Simulation summary

## In4S3Se3 [Cm], neutral In vacancy (site 4 of 4), 30-atom cell, from the pure elements
PET-OMat-S (machine-learned potential) results
ΔE_f: 3.24 eV

## Rh2CoAl3 [P4/mmm]
DFT-PBEsol results
min. optical phonon freq. at Γ (imag. as negative): 125.4 cm^-1

## Hf2GaN [R3m]
vdW-DF3-opt2 results
density of electronic states g(E) within roughly 0.4 eV on either side of the Fermi level: 0.345 states/eV per atom

## VTi3C3N [R3m], O replacing N, sublattice concentration 1/4
DFT-r2SCAN results
ΔE_sub: -1.81 eV